Compound  Space group  Case  Theory  Remark  Result  measured
Sc2GaAl2N5  R3m  neutral Sc vacancy (site 2 of 2), 40-atom cell  r2SCAN-L  doubtful: the moment doesn't fit the electron count, so bands are partly filled on this k-mesh  net magnetic moment of the simulation cell (spin only) 1.997 μ_B; largest single-site spin moment (m_max) 0.237 μ_B  -
tetragonal Y2Co2Ga  P4/mbm, no. 127  neutral V_Co, periodic cell with 30 atoms  HSE06  -  density of states N(E) averaged over approximately E_F ± 0.4 eV 0.485 states/eV per atom; spin polarization around the Fermi energy -13.85 %; net magnetic moment of the simulation cell (spin only) 11.14 μ_B; largest single-site spin moment (m_max) 1.790 μ_B  -
orthorhombic RbLiO(1 0 0) surface  Pnma, no. 62  film thickness 9.7 Å  r²SCAN  -  electron affinity (EA) 1.01 eV  -
Y3Ni2Zn  P4/mmm  (101) surface, 12.9 Å film  r²SCAN  -  WF 3.48 eV  -
Y4Ni2Ru2Ga  Cm  -  r2SCAN+rVV10  -  calculated bandgap 0.00 eV  -
tetragonal Ti6RuCo3Cu2  P4mm, no. 99  Fe_Ru, on 1 of 4 sublattice sites  r²SCAN  doubtful: two programs disagree under PBEsol  net magnetic moment of the simulation cell (spin only) 3.991 μ_B  -
alpha-lithium azide(0 1 0) surface  -  film thickness 11.5 Å  PET-OMat-S (machine-learned potential)  -  γ_surf 0.14 J m-2  -
rhombohedral magnesium orthovanadate  R-3m, no. 166  -  r²SCAN  -  volume 11.2 Å^3/atom  -
monoclinic CaZrAs2O8  C2/m, no. 12  -  PBEsol  -  Debye temperature (elastic) 410.2 K  -
ramsdellite-type titania  -  Sb_Ti, 25% Sb doping  PBEsol  -  calculated maximum bandgap in the neighbourhood of the Fermi energy 2.201 eV; calculated energy separation between the highest filled and lowest empty states 0.000 eV  undoped TiO2 (anatase, I41/amd): band gap 3.2 eV (bulk)
alpha-boron  -  S_B (7-fold site), 8.33% S doping  DSH  doubtful  calculated maximum bandgap in the neighbourhood of the Fermi energy 0.475 eV  undoped B (phase not stated): band gap 1.53 eV (298 K)
HfNbSn2S8  -  neutral V_S (site 5 of 8) in a sheet, periodic cell with 36 atoms  r²SCAN  -  density of states N(E) averaged over approximately E_F ± 0.4 eV 0.255 states/eV per atom  -